According to HSE06 on r2SCAN geometries, C in Fd-3m (in shear on (001) along [110], other stresses relaxed) (remark: past the first instability in r2SCAN; on a coarse k-mesh that may miss the band edges) has an energy gap Eg at the strain of maximum r2SCAN stress of 1.69 eV.
According to DFT (r2SCAN), an O atom (bonded to 1 In and 3 Zn; 3.76 Å from the defect) at an O vacancy (charge 0; the missing O was bonded to 1 In, 1 Ga and 2 Zn; nearest metals In at 1.5 Å, Ga at 1.8 Å, Zn at 2.2 Å, Zn at 2.7 Å and Ga at 3.5 Å) in a-InGaZnO4 model prepared by cooling at 3 K/ps (remark: not checked against measurements; a learned potential made the glass; includes a lasting rearrangement of the glass; with the core hole its sign may differ) has a ΔEB(O 1s, initial state) with respect to the pristine-film O average of -0.15 eV and a ΔEB(O 1s, initial state) with respect to the same site in the defect-free cell of 0.04 eV.
At the rev-vdW-DF2 level, the surface reaction Ni(cyclo[CCHCHCHCH])(NO)(ads) → Ni(NO)(ads) + cyclo[CCHCHCHCH](ads) on NiAl(110) with Al/Ni termination (remark: this method puts whole depositions too far uphill) shows a reaction energy E_rxn, non-interacting separate adsorbates of 0.82 eV.
According to r2SCAN+rVV10, antipolar orthorhombic (Pbca) ZrO2 with Ba on 3.12% of the cation sites and compensating vacancies on 1.56% of the O sites (clamped to the polar phase's (111) plane at -2% biaxial strain, in its own lowest orientation, one quasi-random Zr31BaO63 cell) (remark: not checked against measurements) has a relative energy (polar Pca2_1 film = 0) of -26.7 meV per formula unit.
According to ωB97M-V//PBE0-D3(BJ), the gas-phase reaction HfF2Cl2 → HfFCl2 + F (remark: not checked against measurements) has a ΔH_diss(298 K) of the bond of 660.5 kJ mol⁻¹, a ΔG (298 K, 1 bar) of 618 kJ mol⁻¹, a ΔG (500 K, 1 bar) of 590 kJ mol⁻¹ and a ΔG (700 K, 1 bar) of 562 kJ mol⁻¹.
According to DFT (r2SCAN), a missing O atom (VO) in low quartz (silicon(IV) oxide) (total magnetic moment 0 μB for q = +2 and 1 μB for q = +1) (remark: one charge is never the lowest (negative U); one vibration describes it poorly; such values missed their lab check) has a dimensionless Huang–Rhys coupling constant S for the defect relaxing in charge state +2 from its charge +1 geometry of 62, an effective phonon energy ħΩ in charge state +2, along the +2/+1 configuration coordinate of 31 meV, a dimensionless Huang–Rhys coupling constant S for the defect relaxing in charge state +1 from its charge +2 geometry of 56 and an effective phonon energy ħΩ in charge state +1, along the +2/+1 configuration coordinate of 45 meV.
According to r2SCAN+rVV10, perovskite CaTiO3 with 1 Ti replaced by Y and 1 O by F in a supercell of 8 formula units (most favorable arrangement found, cell and ions relaxed, space group P1, referred to pseudo-cubic axes a ≤ b ≤ c) (remark: not checked against measurements; includes local shifts around the defects) has a mean polar off-centring of titanium along the a axis of 0.061 angstrom, a b component of the average Ti polar displacement of 0.062 angstrom and an average c-axis polar displacement of titanium atoms of 0.014 angstrom.
According to DFT (r2SCAN), a single interstitial Ga atom in a-Si3N4 (charge state +1, averaged over the lowest-energy site in each cell) (remark: this method missed its lab check; a learned potential made the glass; the guest binds to a flaw of the glass in some cells) has a nearest-neighbor distance of Ga of 1.99 angstrom.
At the r2SCAN+rVV10 level, yttrium-doped HfO2, monoclinic P21/c polymorph, 18.8% cation-site substitution, 4.69% of O sites vacant as compensation (fully relaxed, single Hf26Y6O61 SQS) shows an average Bader charge of Y of 2.24 e, an average Bader charge of Hf of 2.71 e and an average Bader charge of O of -1.38 e.
At the PBE0-D3(BJ)/SMD//B3LYP-D4 level, the aqueous cleavage of the Si-F bond of Si(OSiH3)(OH)2-F (a cluster model of fluorinated SiO2) by water (3 further explicit waters, in pure water, associative path) (remark: this method missed its lab check) shows a Gibbs energy ΔG of the post-reactive complex relative to the reactants at infinite separation (25 °C) of 20.2 kJ mol⁻¹.
According to RPBE//rev-vdW-DF2, Al(CH3)2Cl2* → Al(CH3)Cl2* + CH3* on Al-terminated Al3Ti(110) has a transition-state energy relative to the adsorbed reactant of 0.93 eV.
According to transition-state theory on r2SCAN+rVV10, the reaction MoOCl4 → MoOCl3* + Cl* at a full inhibitor layer of butylphosphonic acid (bound by BuPO3H2 → PC4H10O3* + ½ H2; 5.9 per nm²) on clean Mo(110) (at a gas pressure of 10 Pa, in a 1.54 nm² simulation cell) (remark: not checked against measurements; each molecule is taken to wait as the bound ion; from a constrained structure, not a true saddle; the adsorbed precursor is ionized, so this holds only at about one per cell; with estimated vibrations) has a log10 of the forward prefactor in s⁻¹ at 400 °C, with the adsorbed state as the initial state of 12.2 and a log10 k_fwd (k_fwd in s⁻¹, adsorbed reactant) at 400 °C of -40.3.
At the rev-vdW-DF2 level, the band of the antisymmetric C-H stretch of CH3 bonded to N (mixed with the C-H stretch of CH3 bonded to N; the lower in wavenumber of 2 such; 5 modes per cell) at the reacting site after the step N-H* + Hf(NMe2)4 → N-Hf(NMe2)3* + HNMe2 on (10-10) surface of AlN with one NH2 group bonded to each outermost aluminum and one hydrogen atom to each outermost nitrogen (0.9 nm² surface cell) (remark: not checked against measurements; the product may have lower forms) shows an infrared intensity per cell for polarization perpendicular to the surface of 58 km/mol.
At the DFT (r2SCAN) level, N on O's site in amorphous In2O3 (remark: a learned potential made the glass; not checked against measurements, and a related check on crystals missed; a single hole may be bound too weakly) shows a standard deviation over sites of the effective correlation energy U of 0.59 eV.
At the ωB97M-V//ωB97X-D3(BJ) level, the gas-phase dissociation Ru(CO)4(SMe2)⁺ → Ru(CO)4 + Me2S⁺ (remark: not checked against measurements) shows a D(0 K) of 3.00 eV.
According to DFT (r2SCAN), interstitial P in zinc-blende CdS in F-43m has a QTAIM charge of the P atom with the defect in the +3 charge state of 0.89 e, a QTAIM charge of the P atom with the defect in the +2 charge state of 0.63 e, a QTAIM charge of the P atom with the defect in the +1 charge state of 0.23 e, a QTAIM charge of the P atom with the defect in the 0 charge state of -0.05 e and a QTAIM charge of the P atom with the defect in the -1 charge state of -0.20 e.
At the r2SCAN+rVV10 with HSE06 band edges level, Sb on W's site in 2H-WS2 in P63/mmc (in the growth that favours it most, with chemical potentials relative to the elements of -0.79 eV for Sb and -2.74 eV for W) (remark: not checked against measurements) shows a defect formation energy of the 0 charge state for EF at the valence band edge of 3.93 eV, a defect formation energy of the -1 charge state for EF at the valence band edge of 4.27 eV, a defect formation energy of the -2 charge state for EF at the valence band edge of 5.75 eV and an E_form (EF at midgap) of 3.48 eV.
At the hybrid DFT (HSE06) level, the peroxide state of self-trapped holes (charge +2) in amorphous In-Zn oxide with cation ratio In:Zn = 2:1 (within a few angstroms of a valence-band-edge oxygen atom, originally with zinc neighbors at 1.89, 1.90, 1.94 and 2.02 Å) (remark: a learned potential made the glass; not checked against measurements, and a related check on crystals missed; a single hole may be bound too weakly; one site in one model; includes a lasting rearrangement of the glass; a lower form of another sort isn't counted) shows an effective Hubbard correlation energy U of the defect of -1.16 eV.
At the rev-vdW-DF2 level, the reaction Sc(cyclo[CCHCHCHCH])CpCl* → ScCpCl* + cyclo[CCHCHCHCH]* on Al/Sc-terminated Al3Sc(111) (remark: this method missed its lab check) shows a transition-state energy relative to the adsorbed reactant of 0.66 eV.
At the transition-state theory on rev-vdW-DF2//r2SCAN+rVV10 level, the reaction O-H* + SiPh(OMe)3 → O-SiPh(OMe)2* + MeOH (SiPh(OMe)3 = trimethoxy(phenyl)silane) on amorphous HfO2 surface with an OH density of 6.7 nm⁻² (at a gas pressure of 10 Pa, in a 1.19 nm² simulation cell) (remark: not checked against measurements; one patch of a glass that a learned potential made) shows an Arrhenius activation energy for product desorption into the gas phase at 250 °C of 0.46 eV and a log10 of the rate coefficient for desorption of the gaseous product in s⁻¹ at 250 °C of 12.0.
According to rev-vdW-DF2//r2SCAN+rVV10, the reaction Cl* + SiH3* → SiH3Cl (ligand's removal by a reducing agent's fragment; following SiH3Cl → SiH3* + Cl*; the grafted Si is bonded to three Ru of the surface) on bare Ru(0001) (1.01 nm² cell) (remark: not checked against measurements; a higher saddle may lie on the way; other bonds change too) has an overall activation energy, largest rise from any state to a later one, with desorption included of 3.71 eV.
At the rev-vdW-DF2//r2SCAN+rVV10 level, the reaction [CHO2]* + MoCl5 → Cl* + [CHO2]MoCl4 at a full inhibitor layer of HCOOH (bound by HCOOH + NH2* → CHO2* + NH3; 4.3 per nm²), less one molecule per cell, on amorphous Si3N4 with 4.3 NH2 and 4.3 NH per nm² (1.16 nm² cell) (remark: not checked against measurements; its edge-sharing tetrahedra may be unusually reactive; one patch of a glass that a learned potential made; the slab has a lower form) shows an adsorbed-product state energy with respect to the isolated reactants of -0.08 eV.
According to PBEsol ΔSCF on r2SCAN+rVV10 geometries, a surface Al atom (bonded to 3 O, and to Cl of the adsorbate; 0.3 Å above the adsorbate-free surface's top heavy atom) beside reacted SiMeCl3 (split into CH3Cl2Si (on Al and O) and Cl (on Al)) on bare α-Al2O3(0001) (coverage 0.73 per nm²) (remark: its lab check passed, but had no case like this; its calibration, in a metal, may not carry over; other products may be lower) has an Al 2p3/2 core-level binding energy (CLBE, from the surface's pre-adsorption vacuum level, aligned to one measured peak) of 78.72 eV.
According to LAK on r2SCAN geometries, tungsten-doped SnO2 (P42/mnm) with [W_Sn] = 8.6×10²⁰ cm⁻³ (3.12% of that sublattice) (without spin-orbit coupling, periodic arrangement of neutral dopant atoms, undoped bulk r2SCAN cell dimensions) (remark: the same calculation in HSE06 missed its lab check) has a calculated doping-induced band gap change between the host-like band edges of 0.082 eV.
At the DFT (PBEsol) level, wurtzite GaN with B on 16.7% of the cation sites (stress-free, one quasi-random Ga40B8N48 cell) (remark: the same calculation in HSE06 missed its lab check) shows a calculated bandgap energy (counting any defect levels) of 2.3 eV.
At the rev-vdW-DF2 level, Ge on Te's site in free-standing monolayer 2H-MoTe2 (remark: not checked against measurements) shows a formation energy when neutral (from diamond-structure Ge and solid Te) of 1.47 eV.
At the r2SCAN+rVV10 level, 4H-SiC(0001), with one H on each top Si atom, after adsorbing 2.0 H per nm² (0.98 nm² supercell) (remark: a rebuilt layer, which a real surface needn't reach; from a provisional projection; on the hexagonally stacked one of this polytype's two terraces) shows a mean H-Si ICOHP for added H bonded to 1 Si of -6.71 eV and a mean hydrogen–silicon bond order (ICOBI) for added hydrogen bound to 1 Si of 0.81.
At the HSE06//r2SCAN+rVV10 level, the reaction HF(g) → F(surface) + 1/2 H2(g) on initially bare InP(110), after adsorbing 4.1 F per nm² (1.47 nm² cell) (remark: r2SCAN+rVV10 missed its lab check on metals; a rebuilt layer, which a real surface needn't reach) shows an avg. reaction energy, zero to current coverage of -0.43 eV.
According to DFT (r2SCAN), an O atom (bonded to 1 In, 2 Ga and 1 Zn; 3.82 Å from the defect) at an O vacancy holding one H (charge +1; as H on metal; the missing O was bonded to 1 In, 1 Ga and 1 Zn; nearest metals Ga at 1.7 Å, Zn at 1.9 Å, In at 2.9 Å, Zn at 3.5 Å and Ga at 3.5 Å) in amorphous indium gallium zinc oxide with an atomic ratio of In:Ga:Zn = 1:2:1 (remark: such values missed their lab check; a learned potential made the glass; includes a lasting rearrangement of the glass) has a ¹⁷O QCC (C_Q) of 4.45 MHz and a quadrupolar asymmetry parameter ηQ of 0.51.
According to ωB97M-V without VV10//ωB97X-D3(BJ), gaseous ZrCpBr3 (name: tribromo(cyclopentadienyl)zirconium) has a dipole moment of 4.33 D.
According to DFT (r2SCAN), an O vacancy with added H near the interface of amorphous Al2O3 on amorphous InGa3Zn2O8 (0.7 Å into the amorphous Al2O3 from interface 1) (remark: one site in one model; a lower structure may be missing; the passivant doesn't stay bonded at the defect; includes a wider rearrangement of the stack; not checked against measurements) has an energy gain on capture of a free H atom (positive if bound), Fermi level at the a-InGa3Zn2O8 valence band maximum of 5.09 eV, an energy required to remove the H atom to a free atom, with the Fermi level at midgap of amorphous InGa3Zn2O8 of 4.23 eV and an energy required to remove the H atom to a free atom, with the Fermi level at the CBM of amorphous InGa3Zn2O8 of 3.38 eV.
According to ωB97M-V//ωB97X-D3(BJ), the gas-phase ion-pair formation e⁻ + BCl3(SMe2) → BCl3⁻ + Me2S⁺ + e⁻ (remark: not checked against measurements) has a thermochemical reaction threshold ΔE(0 K) of 8.81 eV.